Calculated properties

scandium-doped wurtzite AlN (41.7% of cation sites), (0001) layer, -2% biaxial strain, one quasi-random Al28Sc20N48 structure, lowest polarization-inversion path found with no constraint on the path, 48 formula units by HSE06 on r2SCAN+rVV10 geometries -> theoretical bandgap (at the transition state) 4.1 eV
yttrium-doped wurtzite AlN (16.7% of cation sites), (0001) layer, +1% biaxial strain, one quasi-random Al40Y8N48 structure, lowest polarization-inversion path found with no constraint on the path, 48 formula units by HSE06 on r2SCAN+rVV10 geometries -> theoretical bandgap (at the transition state) 4.1 eV
polar o-ZrO2 co-doped with cation-site Y (12.5%) and anion-site F (6.25%), zero stress, single Zr28Y4O60F4 SQS, lowest-energy unconstrained switching path found, 32 f.u. reversed by HSE06 on r2SCAN+rVV10 geometries -> theoretical bandgap (at the transition state) 5.6 eV
boron-doped Al0.67Sc0.33N, rocksalt phase, doping level 8.33% of cation sites, zero external stress, random alloy modelled by one Al28Sc16B4N48 SQS by HSE06 on r2SCAN+rVV10 geometries (remark: this method missed its lab check) -> theoretical bandgap (counting any defect levels) 2.8 eV
tetragonal (P42/nmc) HfO2 with Y on 6.25% of the cation sites and compensating vacancies on 1.56% of the O sites, clamped to the polar phase's (111) plane at 0% biaxial strain, in its own lowest orientation, one quasi-random Hf30Y2O63 cell by HSE06 on r2SCAN+rVV10 geometries (remark: not checked against measurements; the tetragonal cell is distorted, and is tetragonal only on average) -> theoretical bandgap (counting any defect levels) 6.1 eV
antipolar orthorhombic HfO2 (Pbca) with 6.25 cat.% Al, 3.12 cat.% Ce and charge-compensating oxygen vacancies (1.56% of O sites), zero external stress, random alloy modelled by one Hf29Al2CeO63 SQS by HSE06 on r2SCAN+rVV10 geometries (remark: not checked against measurements) -> theoretical bandgap (counting any defect levels) 3.8 eV
aluminum-doped Hf0.5Zr0.5O2 in the polar Pca2_1 phase, Al on 6.25% of cation sites with compensating V_O on 1.56% of O sites, -1% biaxial strain relative to the polar phase's (111) plane, lowest-energy orientation for this phase, one Hf15Zr15Al2O63 SQS cell by HSE06 on r2SCAN+rVV10 geometries (remark: not checked against measurements) -> theoretical bandgap (counting any defect levels) 5.2 eV
polar orthorhombic (Pca21) HfO2 with Ti on 3.12% of the cation sites, stress-free, one quasi-random Hf31TiO64 cell by HSE06 on r2SCAN+rVV10 geometries (remark: not checked against measurements) -> theoretical bandgap (counting any defect levels) 4.7 eV